First-principles data

Al6InSb7 (space group R3), same cell size and shape as InGa6Sb7 | DFT (LDA) | directional harmonic mean hole mass ⟨1/m_h*⟩⁻¹: 0.171 mₑ
Sr3BaO3 (space group Imm2), (001) biaxial strain, ε = -0.5% | PBEsol+D3(BJ) | directional harmonic mean hole mass ⟨1/m_h*⟩⁻¹: 0.547 mₑ
YAsO4 (yttrium orthoarsenate) (space group P21/c) | DFT-r2SCAN | directional harmonic mean hole mass ⟨1/m_h*⟩⁻¹: 1.375 mₑ | polycrystalline shear modulus in the Voigt-Reuss-Hill approximation: 99.04 GPa | E_VRH: 250.6 GPa | ν_VRH: 0.265 | speed of sound (longitudinal, polycrystalline): 7.352 km s⁻¹
Ag2POF5 (space group Imm2), on the lattice of Ag2AsOF5 | DFT-HSE06 (remark: doubtful) | directional harmonic mean hole mass ⟨1/m_h*⟩⁻¹: 7.677 mₑ
HCl (hydrogen chloride) (space group Pnma), 6 GPa | SCAN | directional harmonic mean hole mass ⟨1/m_h*⟩⁻¹: 1.059 mₑ
C6H12N2PdS4 (space group P-1), -3% biaxial (100) strain at constant perpendicular cell length | rVV10 | directional harmonic mean hole mass ⟨1/m_h*⟩⁻¹: 2.147 mₑ | strain energy: 2.909 meV atom⁻¹ | ⟨σ_∥⟩ (tension positive): -1.595 GPa
SnZrHf2S8 (space group P-1), P-1 ordering | N12 | directional harmonic mean hole mass ⟨1/m_h*⟩⁻¹: 0.856 mₑ
Ca4H6BrCl (space group C2/m), +1.5% uniaxial strain along [010] | AM05 | directional harmonic mean hole mass ⟨1/m_h*⟩⁻¹: 0.210 mₑ